Simulation summary

## low-cristobalite SiO2(101) carrying 4.9 single silanol (≡Si–OH) sites per nm², etch step (*O)2ZrF2 + H2O(g) → (*O)ZrF2(OH)···*OH (H2O adding across the Zr-O back bond; once the site has reacted with 1 HF; Zr in place of the reacting Si atom; the site also has a dative bond to *OH), simulation box with 1.63 nm² in-plane area
transition-state theory on r2SCAN+rVV10 results
remark: this method missed its lab check on barriers
decadic logarithm of the barrier-crossing frequency per vacant site in s⁻¹ from the gas at 1 Torr and 250 °C: 4.6
decadic logarithm of the barrier-crossing frequency per vacant site in s⁻¹ from the gas at 1 Torr and 600 °C: 3.8
log10 of the rate constant in s⁻¹ for passage from the adsorbed state through the TS at 25 °C: 1.3
log10 of the rate constant in s⁻¹ for passage from the adsorbed state through the TS at 250 °C: 6.1
log10 of the rate constant in s⁻¹ for passage from the adsorbed state through the TS at 600 °C: 8.7